Simulation summary

In7As3Sb4 in #12 | r2SCAN | density of states within about 0.4 eV of the Fermi level: 0.485 states/eV per atom
Sr3YPd4 in Cm | PBEsol (remark: doubtful: it relaxed to a cell whose proportions differ from the given one's by over 8%) | density of states within about 0.4 eV of the Fermi level: 0.414 states/eV per atom | energy of mixing from YPd and SrPd in the Cmcm structure: 32.88 meV/atom
Cu4Zn3 in I4/mmm | HISS | density of states within about 0.4 eV of the Fermi level: 0.199 states/eV per atom
Ag4Cu in I4/mmm, neutral Cu-on-Ag antisite (next to 8 Ag and 4 Cu), 25-atom cell | rev-vdW-DF2 | density of states within about 0.4 eV of the Fermi level: 0.265 states/eV per atom
Zr5Al4 in #193, Sn incorporated on the Al sublattice (13-fold site), 1 of 16 replaced | MS-B86bl | density of states within about 0.4 eV of the Fermi level: 0.849 states/eV per atom
Ag6Al5 in #8, neutral Al monovacancy (next to 4 Ag and 8 Al), 33 atoms per supercell | PBEsol | density of states within about 0.4 eV of the Fermi level: 0.312 states/eV per atom
Hf11ZrFe2Ni2 in Amm2 | SOGGA | density of states within about 0.4 eV of the Fermi level: 1.025 states/eV per atom
Ti2NbSn in #123, neutral Nb monovacancy, 32 atoms per supercell | r²SCAN+SOC | density of states within about 0.4 eV of the Fermi level: 0.833 states/eV per atom
SrAu2Ga in #194, Ag incorporated on the Au sublattice, 1 of 16 replaced | r²SCAN+SOC | density of states within about 0.4 eV of the Fermi level: 0.424 states/eV per atom
Hf2Ni12P7 in #174, Zr incorporated on the Hf sublattice (18-fold site), 1 of 4 replaced | PBEsol | density of states within about 0.4 eV of the Fermi level: 0.478 states/eV per atom
BaMg6Al2 in #123 | r2SCAN | density of states within about 0.4 eV of the Fermi level: 0.405 states/eV per atom
Sc2Pd2Ag in #127, neutral B interstitial, 30 atoms per supercell | HISS | density of states within about 0.4 eV of the Fermi level: 0.440 states/eV per atom
CdSnBi2 in #122 | LDA | density of states within about 0.4 eV of the Fermi level: 0.200 states/eV per atom
YCoIr4 in #65 | PBEsol | density of states within about 0.4 eV of the Fermi level: 1.304 states/eV per atom
titanium trialuminide (TiAl3) in #194, neutral Al monovacancy, 48 atoms per supercell | PBEsol | density of states within about 0.4 eV of the Fermi level: 0.570 states/eV per atom
TaMoS2Se2 in #156, I incorporated on the Se sublattice (site 1 of 4), 1 of 12 replaced | LDA | density of states within about 0.4 eV of the Fermi level: 0.461 states/eV per atom
TaPd in #129, Sc incorporated on the Ta sublattice, 1 of 16 replaced | PBEsol | density of states within about 0.4 eV of the Fermi level: 0.515 states/eV per atom
TaWN in #129, Sb incorporated on the Ta sublattice, 1 of 8 replaced | WC | density of states within about 0.4 eV of the Fermi level: 0.269 states/eV per atom
IrNi2 in I4/mmm | optB86b-vdW | density of states within about 0.4 eV of the Fermi level: 1.674 states/eV per atom
Sr2Ir2InSi in P4mm, neutral Sr vacancy (9-fold site), 24-atom cell | r2SCAN | density of states within about 0.4 eV of the Fermi level: 0.367 states/eV per atom
RhPt2Zn in #65, neutral Zn-on-Pt antisite, 32 atoms per supercell | HISS | density of states within about 0.4 eV of the Fermi level: 0.485 states/eV per atom
YRhPt in #12, Ni incorporated on the Rh sublattice, 1 of 12 replaced | PBEsol | density of states within about 0.4 eV of the Fermi level: 0.745 states/eV per atom
RuRh8 in I4/mmm | r2SCAN | density of states within about 0.4 eV of the Fermi level: 1.138 states/eV per atom
BaAuGe in #194, Rb incorporated on the Ba sublattice, 5.56% Rb-doped | HISS | density of states within about 0.4 eV of the Fermi level: 0.568 states/eV per atom